When Ga₄HfV₂ (I4/mmm) is calculated with r2SCAN+D3(BJ)-ATM+SOC, the electronic density of states near the Fermi level (within about 0.2 eV) is 0.331 states/eV per atom. When the (110) surface of V2Cr2GaSe8 (Imm2) (10.1 Å film) is calculated with PBEsol, the electronic density of states near the Fermi level (within about 0.2 eV) is 0.423 states/eV per atom, the spin polarization near EF is -27.67 % and the max. atomic spin moment ms is 2.359 μB. When Al₂Cu₄Sr₃(110) surface (C2/m) (16.0 Å thick) is calculated with HSE06, the electronic density of states near the Fermi level (within about 0.2 eV) is 0.512 states/eV per atom. We ran HSE06 on a (10-10) surface slab of GeNb₃Si₂Ti₃ (≈12-Å-thick layer, indices in the ordered crystal's lattice basis) and found that its electronic density of states near the Fermi level (within about 0.2 eV) is 0.601 states/eV per atom. We ran LDA on copper antimony disulfide (C2/c) and found that its electronic density of states near the Fermi level (within about 0.2 eV) is 0.211 states/eV per atom. We ran PBEsol on AlCuNi₂ (Pmmm) and found that its electronic density of states near the Fermi level (within about 0.2 eV) is 0.351 states/eV per atom, its average electron speed at the Fermi level is 5.713 10⁵ m/s, its modulus of rigidity (Hill average) is 73.57 GPa, its E_VRH is 194.8 GPa, its isotropic Poisson ratio (VRH) is 0.324 and its longitudinal sound velocity vl (polycrystalline) is 6.061 km s⁻¹. When In₃Te(11-20) surface (R-3m) (8.2 Å thick) is calculated with HSE06, the electronic density of states near the Fermi level (within about 0.2 eV) is 0.316 states/eV per atom. We ran r2SCAN on a (11-20) surface slab of AsAuBi₂ (≈10-Å-thick layer, indices in the ordered crystal's lattice basis) (remark: doubtful) and found that its electronic density of states near the Fermi level (within about 0.2 eV) is 0.347 states/eV per atom.